Calculated properties

orthorhombic Sn2GeSi5 (Cmm2); TPSS (remark: doubtful: it includes the strain energy of another functional's geometry); formation energy from the elements: 0.13 eV/atom
cubic BaSrRuHfO6 (F-43m); MACE-MPA-0 (machine-learned potential); lowest zone-center optical phonon frequency (negative if imaginary): -37.98 cm⁻¹
Bi3Te2Se (P3m1); r²SCAN+D4 (remark: doubtful: it includes the strain energy of another functional's geometry); formation energy from the elements: -0.26 eV/atom
monoclinic Cd5Se2Te3 (Cm); revTPSS; calculated Eg: 0.61 eV [measured: CdSe0.4Te0.6 (alloy): band gap = 1.32 eV (minimum of gap versus composition)]